First-principles data

MGGAC gives TiNbMn2 (space group P4/mmm, No. 123) (lattice parameters set to HfNbMn2 values) (remark: doubtful) an average DOS within approximately ±0.2 eV of the Fermi level of 0.632 states/eV per atom, an average Fermi velocity of 4.042 10⁵ m/s, a near-E_F spin polarization of -61.18 % and a largest local spin magnetic moment μ_spin of 1.049 μB.

TPSS gives CoPt3GeSi3 (space group Pm, No. 6) (-1.6% equibiaxial strain in (010)) an average DOS within approximately ±0.2 eV of the Fermi level of 0.277 states/eV per atom.